We ran r²SCAN on Ge on the Ga site (Ge_{Ga}) in Ir2Ni5Ga (Fmmm, No. 69) (1 in 4) and found that its D(E) averaged from about 0.4 eV below to about 0.4 eV above EF is 1.269 states/eV per atom. When Ni on the Rh site (Ni_{Rh}) (12-fold site) in LaSc2Rh9 (C2/m, No. 12) (1 in 27) is calculated with N12 (remark: doubtful: it includes the strain energy of another functional's geometry), the ΔE_sub is -0.11 eV.